Simulation summary

BAl3P3Sb (No. 38) by r2SCAN (remark: without LO-TO splitting) → highest optical phonon frequency at Γ 587 cm-1
MgCdHgTe3 (P-4m2) by PET-OMAD-S (machine-learned potential) (remark: without LO-TO splitting) → highest optical phonon frequency at Γ 266 cm-1